formula  space group  system  functional  result
Ti2GaN MAX phase  -  Cd(Ga) center, 1 in every 8 substituted  r2SCAN  N(E) within ~0.4 eV of E_F 0.423 states/eV per atom
In3BiTe4(100) surface  I4/mmm, No. 139  9.4 Å thick film  PBEsol  WF 4.32 eV
Ag2PbSnCl6  R3, No. 146  Te(Cl) center (site 1 of 2), 1 in every 24 substituted  r2SCAN  computed max. energy gap near E_F 2.022 eV; computed energy of the lowest unoccupied state relative to the highest occupied state 0.000 eV
CuHg2InS4  Pmn21, No. 31  Zn(Cu) center, 1 in every 4 substituted  r2SCAN  substitution energy E_sub -0.26 eV
Ta2W3Mo2  R-3m  -  r2SCAN+SOC  enthalpy of formation -0.13 eV/atom
In3Ga4AlSb8  Cm, No. 8  Al(In)^0 center (site 2 of 3), 48 atoms per supercell  r2SCAN  average outward relaxation of the first-neighbor shell around the defect -0.122 angstrom; max. displacement of host atoms 0.134 angstrom
Ag15In4Sn  P4/mmm  neutral In vacancy (site 1 of 2), 40-atom cell  LDA  N(E) within ~0.4 eV of E_F 0.303 states/eV per atom
CsKSnF6  P3m1  -  LDA  average volume per atom 15.9 A^3/atom